Relaxed structures from a DFT study of these cases:
- a 2-atom Fe cluster on Si(111), with one H on each top Si atom
- a single Fe adatom on Si(111), with one H on each top Si atom
- a 3-atom Fe cluster on Si(111), with one H on each top Si atom

They can include metastable forms and reference structures, such as a clean host or a free molecule. Learned potentials proposed many of the starting structures, and made any amorphous part.

A slab (FeH18Si54, net moment 2 μB), relaxed in r2SCAN+rVV10 with the first 27 atoms held:
73
Lattice="11.531 0 0 -5.7655 9.9861 0 0 0 28.5" pbc="T T F"
H 1.922 1.11 2
H 5.766 1.11 2
H 9.609 1.11 2
H 0 4.438 2
H 3.844 4.438 2
H 7.687 4.438 2
H -1.922 7.767 2
H 1.922 7.767 2
H 5.766 7.767 2
Si 1.922 1.11 3.496
Si 5.766 1.11 3.496
Si 9.609 1.11 3.496
Si 0 4.438 3.496
Si 3.844 4.438 3.496
Si 7.687 4.438 3.496
Si -1.922 7.767 3.496
Si 1.922 7.767 3.496
Si 5.766 7.767 3.496
Si 0 0 4.28
Si 3.844 0 4.28
Si 7.687 0 4.28
Si -1.922 3.329 4.28
Si 1.922 3.329 4.28
Si 5.766 3.329 4.28
Si -3.844 6.657 4.28
Si 0 6.657 4.28
Si 3.844 6.657 4.28
Si 7.687 0 6.629
Si -1.922 3.335 6.629
Si 1.922 3.329 6.606
Si 5.765 3.335 6.629
Si -3.844 6.658 6.63
Si -0.005 6.654 6.629
Si 3.849 6.654 6.629
Si -5.76 9.983 6.629
Si -1.928 9.984 6.629
Si -0.009 2.214 7.4
Si 3.853 2.214 7.401
Si 7.687 2.222 7.409
Si -1.923 5.549 7.415
Si 5.767 5.549 7.415
Si 1.922 5.559 7.401
Si -3.844 8.875 7.415
Si -0.002 8.875 7.409
Si 3.846 8.875 7.409
Fe 1.922 3.329 8.965
Si -0.031 2.201 9.758
Si 3.874 2.202 9.758
Si 7.687 2.228 9.76
Si -1.918 5.546 9.764
Si 5.761 5.546 9.764
Si 1.922 5.584 9.758
Si -3.844 8.882 9.764
Si -0.008 8.873 9.76
Si 3.851 8.872 9.76
Si 1.921 1.114 10.514
Si 5.78 1.101 10.533
Si 9.593 1.101 10.532
Si 0.003 4.437 10.513
Si 3.84 4.437 10.514
Si 7.687 4.444 10.526
Si -1.926 7.765 10.526
Si 1.921 7.785 10.532
Si 5.77 7.765 10.525
H 5.76 1.112 12.028
H 9.615 1.113 12.027
H 1.922 1.207 12.005
H 0.083 4.39 12.004
H 3.76 4.39 12.005
H 7.687 4.442 12.021
H -1.925 7.766 12.021
H 1.921 7.761 12.028
H 5.769 7.766 12.021

A slab (FeH18Si54, net moment 2 μB), relaxed in PBEsol with the first 27 atoms held:
73
Lattice="11.531 0 0 -5.7655 9.9861 0 0 0 28.5" pbc="T T F"
H 1.922 1.11 2
H 5.766 1.11 2
H 9.609 1.11 2
H 0 4.438 2
H 3.844 4.438 2
H 7.687 4.438 2
H -1.922 7.767 2
H 1.922 7.767 2
H 5.766 7.767 2
Si 1.922 1.11 3.496
Si 5.766 1.11 3.496
Si 9.609 1.11 3.496
Si 0 4.438 3.496
Si 3.844 4.438 3.496
Si 7.687 4.438 3.496
Si -1.922 7.767 3.496
Si 1.922 7.767 3.496
Si 5.766 7.767 3.496
Si 0 0 4.28
Si 3.844 0 4.28
Si 7.687 0 4.28
Si -1.922 3.329 4.28
Si 1.922 3.329 4.28
Si 5.766 3.329 4.28
Si -3.844 6.657 4.28
Si 0 6.657 4.28
Si 3.844 6.657 4.28
Si 7.687 0 6.626
Si -1.92 3.336 6.627
Si 1.922 3.329 6.6
Si 5.764 3.336 6.627
Si -3.844 6.657 6.627
Si -0.005 6.652 6.627
Si 3.849 6.652 6.626
Si -5.759 9.984 6.626
Si -1.929 9.984 6.626
Si -0.005 2.216 7.396
Si 3.849 2.216 7.396
Si 7.687 2.222 7.402
Si -1.924 5.549 7.408
Si 5.768 5.549 7.408
Si 1.922 5.554 7.396
Si -3.844 8.874 7.408
Si -0.002 8.875 7.402
Si 3.846 8.875 7.402
Fe 1.922 3.329 8.961
Si -0.034 2.199 9.747
Si 3.878 2.199 9.747
Si 1.922 5.588 9.747
Si -0.008 8.872 9.75
Si 7.687 2.228 9.75
Si -1.916 5.545 9.754
Si 5.76 5.545 9.754
Si -3.844 8.883 9.753
Si 3.852 8.872 9.75
Si 1.921 1.119 10.492
Si 5.782 1.1 10.521
Si 9.592 1.1 10.521
Si 0.009 4.433 10.492
Si 3.835 4.434 10.492
Si 7.687 4.444 10.512
Si -1.927 7.764 10.512
Si 1.922 7.786 10.521
Si 5.77 7.764 10.512
H 5.761 1.111 12.027
H 9.613 1.112 12.027
H 1.922 1.218 11.994
H 0.095 4.384 11.995
H 3.75 4.384 11.995
H 7.688 4.443 12.019
H -1.926 7.765 12.019
H 1.922 7.762 12.028
H 5.77 7.765 12.019

A slab (FeH18Si54, net moment 2 μB), relaxed in rev-vdW-DF2 with the first 27 atoms held:
73
Lattice="11.531 0 0 -5.7655 9.9861 0 0 0 28.5" pbc="T T F"
H 1.922 1.11 2
H 5.766 1.11 2
H 9.609 1.11 2
H 0 4.438 2
H 3.844 4.438 2
H 7.687 4.438 2
H -1.922 7.767 2
H 1.922 7.767 2
H 5.766 7.767 2
Si 1.922 1.11 3.496
Si 5.766 1.11 3.496
Si 9.609 1.11 3.496
Si 0 4.438 3.496
Si 3.844 4.438 3.496
Si 7.687 4.438 3.496
Si -1.922 7.767 3.496
Si 1.922 7.767 3.496
Si 5.766 7.767 3.496
Si 0 0 4.28
Si 3.844 0 4.28
Si 7.687 0 4.28
Si -1.922 3.329 4.28
Si 1.922 3.329 4.28
Si 5.766 3.329 4.28
Si -3.844 6.657 4.28
Si 0 6.657 4.28
Si 3.844 6.657 4.28
Si 7.687 0 6.637
Si -1.92 3.336 6.638
Si 1.922 3.329 6.613
Si 5.764 3.336 6.638
Si -3.844 6.657 6.639
Si -0.006 6.652 6.637
Si 3.849 6.652 6.637
Si -5.758 9.984 6.637
Si -1.929 9.984 6.638
Si -0.007 2.215 7.42
Si 3.851 2.215 7.42
Si 7.687 2.222 7.425
Si -1.923 5.549 7.433
Si 5.767 5.549 7.433
Si 1.922 5.556 7.42
Si -3.844 8.875 7.433
Si -0.002 8.875 7.425
Si 3.846 8.875 7.425
Fe 1.922 3.329 8.995
Si -0.037 2.198 9.782
Si 3.881 2.198 9.782
Si 7.687 2.229 9.783
Si -1.915 5.544 9.789
Si 5.759 5.544 9.789
Si 1.922 5.591 9.782
Si -3.844 8.884 9.789
Si -0.008 8.872 9.783
Si 3.852 8.872 9.783
Si 1.922 1.121 10.541
Si 0.01 4.433 10.541
Si 3.834 4.433 10.541
Si 5.784 1.099 10.566
Si 9.591 1.099 10.566
Si 7.687 4.443 10.558
Si -1.926 7.764 10.558
Si 1.922 7.789 10.566
Si 5.77 7.764 10.558
H 1.922 1.22 12.042
H 0.096 4.383 12.042
H 3.748 4.383 12.042
H 5.763 1.111 12.072
H 9.612 1.111 12.072
H 7.687 4.44 12.064
H -1.924 7.766 12.064
H 1.922 7.764 12.072
H 5.768 7.766 12.064

A slab (Fe2H18Si54), relaxed in r2SCAN+rVV10 with the first 27 atoms held:
74
Lattice="11.531 0 0 -5.7655 9.9861 0 0 0 28.5" pbc="T T F"
H 1.922 1.11 2
H 5.766 1.11 2
H 9.609 1.11 2
H 0 4.438 2
H 3.844 4.438 2
H 7.687 4.438 2
H -1.922 7.767 2
H 1.922 7.767 2
H 5.766 7.767 2
Si 1.922 1.11 3.496
Si 5.766 1.11 3.496
Si 9.609 1.11 3.496
Si 0 4.438 3.496
Si 3.844 4.438 3.496
Si 7.687 4.438 3.496
Si -1.922 7.767 3.496
Si 1.922 7.767 3.496
Si 5.766 7.767 3.496
Si 0 0 4.28
Si 3.844 0 4.28
Si 7.687 0 4.28
Si -1.922 3.329 4.28
Si 1.922 3.329 4.28
Si 5.766 3.329 4.28
Si -3.844 6.657 4.28
Si 0 6.657 4.28
Si 3.844 6.657 4.28
Si 7.685 0.001 6.63
Si 1.937 3.32 6.611
Si 5.769 3.33 6.632
Si 9.591 3.341 6.621
Si -0.02 6.667 6.621
Si 3.849 6.662 6.628
Si 7.634 6.688 6.624
Si -1.921 9.983 6.631
Si 5.764 9.979 6.628
Si -0.01 2.203 7.393
Si 3.869 2.204 7.417
Si 7.691 2.221 7.416
Si 5.75 5.537 7.429
Si -1.995 5.59 7.383
Si 1.931 5.565 7.394
Si -3.843 8.895 7.429
Si 0 8.872 7.416
Si 3.84 8.879 7.419
Fe -0.081 4.485 8.127
Fe 2.012 3.277 9.001
Si 0.001 2.196 9.768
Si 3.937 2.165 9.779
Si 7.713 2.218 9.76
Si -1.923 5.548 9.759
Si 5.77 5.536 9.778
Si 1.942 5.559 9.769
Si -3.831 8.879 9.777
Si 0.014 8.855 9.76
Si 3.859 8.867 9.769
Si 1.958 1.109 10.526
Si 9.62 1.1 10.53
Si 0.004 4.436 10.541
Si 3.862 4.408 10.526
Si 7.701 4.43 10.52
Si -1.907 7.759 10.52
Si 1.936 7.762 10.53
Si 5.78 7.759 10.532
Si 5.833 1.07 10.552
H 5.809 1.084 12.046
H 9.628 1.115 12.026
H 1.959 1.215 12.016
H 0.083 4.393 12.032
H 3.771 4.353 12.016
H 7.707 4.432 12.016
H 1.926 7.748 12.026
H -1.906 7.753 12.016
H 5.775 7.762 12.028

A slab (Fe2H18Si54), relaxed in PBEsol with the first 27 atoms held:
74
Lattice="11.531 0 0 -5.7655 9.9861 0 0 0 28.5" pbc="T T F"
H 1.922 1.11 2
H 5.766 1.11 2
H 9.609 1.11 2
H 0 4.438 2
H 3.844 4.438 2
H 7.687 4.438 2
H -1.922 7.767 2
H 1.922 7.767 2
H 5.766 7.767 2
Si 1.922 1.11 3.496
Si 5.766 1.11 3.496
Si 9.609 1.11 3.496
Si 0 4.438 3.496
Si 3.844 4.438 3.496
Si 7.687 4.438 3.496
Si -1.922 7.767 3.496
Si 1.922 7.767 3.496
Si 5.766 7.767 3.496
Si 0 0 4.28
Si 3.844 0 4.28
Si 7.687 0 4.28
Si -1.922 3.329 4.28
Si 1.922 3.329 4.28
Si 5.766 3.329 4.28
Si -3.844 6.657 4.28
Si 0 6.657 4.28
Si 3.844 6.657 4.28
Si 3.843 0 6.628
Si 7.684 0.002 6.626
Si 1.921 3.329 6.607
Si 5.765 3.33 6.628
Si -1.934 3.358 6.622
Si -0.032 6.653 6.621
Si 3.849 6.661 6.623
Si 7.617 6.698 6.617
Si 5.765 9.98 6.623
Si -0.003 2.208 7.374
Si 3.861 2.209 7.421
Si 7.695 2.224 7.409
Si 5.745 5.535 7.423
Si -2.016 5.602 7.359
Si 1.93 5.556 7.374
Si -3.842 8.9 7.422
Si 0 8.868 7.409
Si 3.839 8.879 7.411
Fe -0.114 4.504 8.085
Fe 2.051 3.254 8.992
Si 0.001 2.203 9.721
Si 7.718 2.217 9.749
Si -1.901 5.536 9.718
Si 1.935 5.555 9.72
Si 0.017 8.851 9.749
Si 3.965 2.149 9.763
Si 5.769 5.53 9.766
Si -3.827 8.882 9.766
Si 3.863 8.865 9.758
Si 1.968 1.131 10.478
Si 5.851 1.06 10.55
Si 9.63 1.103 10.505
Si 0.032 4.419 10.497
Si 3.848 4.387 10.478
Si 7.715 4.43 10.494
Si -1.901 7.747 10.494
Si 1.938 7.751 10.505
Si 5.783 7.757 10.516
H 9.656 1.131 12.011
H 1.946 1.267 11.977
H 3.718 4.339 11.977
H 0.102 4.379 12
H 7.735 4.441 12.001
H -1.901 7.724 12.001
H 1.926 7.715 12.012
H 5.778 7.76 12.023
H 5.823 1.076 12.055

A slab (Fe2H18Si54), relaxed in rev-vdW-DF2 with the first 27 atoms held:
74
Lattice="11.531 0 0 -5.7655 9.9861 0 0 0 28.5" pbc="T T F"
H 1.922 1.11 2
H 5.766 1.11 2
H 9.609 1.11 2
H 0 4.438 2
H 3.844 4.438 2
H 7.687 4.438 2
H -1.922 7.767 2
H 1.922 7.767 2
H 5.766 7.767 2
Si 1.922 1.11 3.496
Si 5.766 1.11 3.496
Si 9.609 1.11 3.496
Si 0 4.438 3.496
Si 3.844 4.438 3.496
Si 7.687 4.438 3.496
Si -1.922 7.767 3.496
Si 1.922 7.767 3.496
Si 5.766 7.767 3.496
Si 0 0 4.28
Si 3.844 0 4.28
Si 7.687 0 4.28
Si -1.922 3.329 4.28
Si 1.922 3.329 4.28
Si 5.766 3.329 4.28
Si -3.844 6.657 4.28
Si 0 6.657 4.28
Si 3.844 6.657 4.28
Si 7.686 0.001 6.638
Si 1.93 3.324 6.619
Si 5.768 3.33 6.639
Si 9.593 3.352 6.629
Si -0.029 6.66 6.629
Si 3.85 6.661 6.635
Si 7.62 6.696 6.629
Si -1.921 9.984 6.639
Si 5.765 9.979 6.635
Si -0.007 2.203 7.402
Si 3.869 2.205 7.443
Si 7.694 2.222 7.433
Si 5.746 5.535 7.447
Si -2.013 5.601 7.388
Si 1.932 5.562 7.403
Si -3.842 8.9 7.447
Si 0.001 8.87 7.433
Si 3.84 8.878 7.433
Fe -0.108 4.5 8.117
Fe 2.046 3.257 9.024
Si 0.003 2.197 9.769
Si 3.961 2.152 9.803
Si 7.719 2.216 9.783
Si -1.91 5.541 9.765
Si 5.771 5.532 9.801
Si 1.943 5.557 9.769
Si -3.827 8.88 9.801
Si 0.018 8.851 9.783
Si 3.864 8.865 9.791
Si 1.967 1.12 10.542
Si 3.857 4.394 10.542
Si 7.711 4.428 10.546
Si -1.901 7.752 10.546
Si 5.85 1.061 10.594
Si 9.629 1.101 10.554
Si 0.022 4.426 10.555
Si 1.94 7.755 10.554
Si 5.783 7.757 10.564
H 1.952 1.246 12.04
H 3.74 4.345 12.04
H 5.827 1.074 12.099
H 9.648 1.123 12.06
H 0.091 4.386 12.057
H 7.725 4.437 12.052
H -1.901 7.736 12.052
H 1.93 7.727 12.06
H 5.777 7.761 12.07

A slab (Fe3H18Si54, net moment 2 μB), relaxed in r2SCAN+rVV10 with the first 27 atoms held:
75
Lattice="11.531 0 0 -5.7655 9.9861 0 0 0 28.5" pbc="T T F"
H 1.922 1.11 2
H 5.766 1.11 2
H 9.609 1.11 2
H 0 4.438 2
H 3.844 4.438 2
H 7.687 4.438 2
H -1.922 7.767 2
H 1.922 7.767 2
H 5.766 7.767 2
Si 1.922 1.11 3.496
Si 5.766 1.11 3.496
Si 9.609 1.11 3.496
Si 0 4.438 3.496
Si 3.844 4.438 3.496
Si 7.687 4.438 3.496
Si -1.922 7.767 3.496
Si 1.922 7.767 3.496
Si 5.766 7.767 3.496
Si 0 0 4.28
Si 3.844 0 4.28
Si 7.687 0 4.28
Si -1.922 3.329 4.28
Si 1.922 3.329 4.28
Si 5.766 3.329 4.28
Si -3.844 6.657 4.28
Si 0 6.657 4.28
Si 3.844 6.657 4.28
Si 7.686 -0.001 6.631
Si 1.93 3.334 6.625
Si 5.774 3.329 6.631
Si 9.574 3.344 6.614
Si 7.633 6.626 6.616
Si -0.014 6.671 6.624
Si 3.848 6.665 6.631
Si 5.761 9.948 6.614
Si -1.918 9.967 6.624
Si -0.032 2.201 7.361
Si 3.879 2.211 7.419
Si 7.689 2.216 7.423
Si 5.734 5.53 7.443
Si -1.978 5.588 7.396
Si 1.932 5.583 7.419
Si -3.837 8.808 7.395
Si 0 8.877 7.424
Si 3.842 8.88 7.423
Fe 1.887 1.024 8.099
Fe -0.091 4.451 8.099
Fe 2.058 3.407 9.066
Si 0.029 2.236 9.737
Si 3.944 2.209 9.798
Si 7.727 2.236 9.767
Si -1.902 5.563 9.771
Si 1.963 5.64 9.799
Si 5.785 5.559 9.791
Si -3.821 8.887 9.771
Si 0.018 8.887 9.763
Si 3.878 8.902 9.767
Si 1.973 1.126 10.54
Si 9.656 1.137 10.514
Si 7.717 4.449 10.528
Si 0.04 4.475 10.54
Si -1.894 7.783 10.515
Si 5.789 7.788 10.527
Si 5.837 1.1 10.553
Si 3.876 4.457 10.557
Si 1.949 7.834 10.553
H 5.813 1.101 12.048
H 9.673 1.147 12.009
H 1.927 1.217 12.03
H 0.096 4.389 12.03
H 3.774 4.398 12.045
H 7.72 4.444 12.023
H -1.904 7.778 12.011
H 1.938 7.814 12.048
H 5.787 7.793 12.023

A slab (Fe3H18Si54, net moment 3 μB), relaxed in PBEsol with the first 27 atoms held:
75
Lattice="11.531 0 0 -5.7655 9.9861 0 0 0 28.5" pbc="T T F"
H 1.922 1.11 2
H 5.766 1.11 2
H 9.609 1.11 2
H 0 4.438 2
H 3.844 4.438 2
H 7.687 4.438 2
H -1.922 7.767 2
H 1.922 7.767 2
H 5.766 7.767 2
Si 1.922 1.11 3.496
Si 5.766 1.11 3.496
Si 9.609 1.11 3.496
Si 0 4.438 3.496
Si 3.844 4.438 3.496
Si 7.687 4.438 3.496
Si -1.922 7.767 3.496
Si 1.922 7.767 3.496
Si 5.766 7.767 3.496
Si 0 0 4.28
Si 3.844 0 4.28
Si 7.687 0 4.28
Si -1.922 3.329 4.28
Si 1.922 3.329 4.28
Si 5.766 3.329 4.28
Si -3.844 6.657 4.28
Si 0 6.657 4.28
Si 3.844 6.657 4.28
Si 7.704 0.009 6.624
Si 5.658 3.269 6.633
Si 9.46 3.428 6.585
Si -0.018 6.644 6.636
Si 3.739 6.593 6.633
Si 7.537 6.57 6.575
Si 5.778 9.807 6.585
Si -1.942 9.977 6.636
Si 1.78 3.247 6.668
Si -0.206 2.1 6.947
Si 7.632 2.229 7.416
Si 5.652 5.482 7.442
Si -2.001 5.689 7.352
Si -3.761 8.737 7.352
Si 3.825 8.823 7.415
Si 0.027 8.892 7.438
Si 3.804 2.19 7.621
Si 1.877 5.528 7.622
Fe 1.659 1.031 7.886
Fe -0.199 4.25 7.886
Fe 2.175 3.474 8.967
Si 0.168 2.316 9.24
Si -1.782 5.616 9.648
Si -3.714 8.963 9.647
Si 7.901 2.298 9.745
Si 4.019 9.022 9.744
Si 5.888 5.619 9.778
Si 0.145 8.96 9.784
Si 4.187 2.277 9.912
Si 2.144 5.817 9.912
Si 2.153 1.288 10.24
Si 0.271 4.548 10.24
Si 9.927 1.292 10.385
Si 7.854 4.519 10.473
Si -1.79 7.843 10.453
Si 5.92 7.871 10.473
Si 6.082 1.15 10.642
Si 3.982 4.518 10.579
Si 2.115 8.021 10.642
H 1.526 1.33 11.612
H -0.009 3.987 11.612
H 10.038 1.356 11.887
H 7.875 4.526 11.981
H -1.882 7.79 11.958
H 5.936 7.885 11.98
H 6.112 1.094 12.147
H 3.862 4.449 12.079
H 2.082 8.075 12.147

A slab (Fe3H18Si54, net moment 3 μB), relaxed in rev-vdW-DF2 with the first 27 atoms held:
75
Lattice="11.531 0 0 -5.7655 9.9861 0 0 0 28.5" pbc="T T F"
H 1.922 1.11 2
H 5.766 1.11 2
H 9.609 1.11 2
H 0 4.438 2
H 3.844 4.438 2
H 7.687 4.438 2
H -1.922 7.767 2
H 1.922 7.767 2
H 5.766 7.767 2
Si 1.922 1.11 3.496
Si 5.766 1.11 3.496
Si 9.609 1.11 3.496
Si 0 4.438 3.496
Si 3.844 4.438 3.496
Si 7.687 4.438 3.496
Si -1.922 7.767 3.496
Si 1.922 7.767 3.496
Si 5.766 7.767 3.496
Si 0 0 4.28
Si 3.844 0 4.28
Si 7.687 0 4.28
Si -1.922 3.329 4.28
Si 1.922 3.329 4.28
Si 5.766 3.329 4.28
Si -3.844 6.657 4.28
Si 0 6.657 4.28
Si 3.844 6.657 4.28
Si 7.713 0.015 6.636
Si 5.669 3.28 6.647
Si 9.465 3.431 6.592
Si 3.754 6.597 6.647
Si 7.558 6.582 6.59
Si -0.013 6.655 6.649
Si 5.782 9.81 6.592
Si -1.93 9.976 6.649
Si 1.779 3.246 6.677
Si -0.215 2.095 7.01
Si 7.64 2.235 7.437
Si -1.992 5.693 7.394
Si -3.753 8.743 7.395
Si 3.834 8.827 7.437
Si 5.671 5.493 7.465
Si 0.037 8.898 7.462
Si 3.818 2.196 7.64
Si 1.889 5.537 7.64
Fe 1.663 1.033 7.917
Fe -0.196 4.252 7.917
Fe 2.167 3.47 8.998
Si 0.16 2.311 9.306
Si -1.792 5.629 9.707
Si -3.708 8.949 9.707
Si 7.897 2.3 9.778
Si 5.886 5.617 9.815
Si 0.15 8.963 9.819
Si 4.019 9.017 9.778
Si 4.175 2.276 9.95
Si 2.137 5.806 9.949
Si 2.149 1.27 10.315
Si 0.253 4.555 10.315
Si 9.914 1.285 10.442
Si 7.848 4.519 10.529
Si -1.778 7.85 10.526
Si 5.916 7.866 10.529
Si 3.985 4.52 10.639
Si 6.074 1.156 10.683
Si 2.117 8.011 10.683
H 1.564 1.331 11.702
H 0.012 4.018 11.702
H 10.014 1.343 11.943
H 7.863 4.519 12.036
H -1.852 7.807 12.031
H 5.923 7.878 12.036
H 3.875 4.456 12.139
H 6.111 1.1 12.187
H 2.087 8.071 12.187
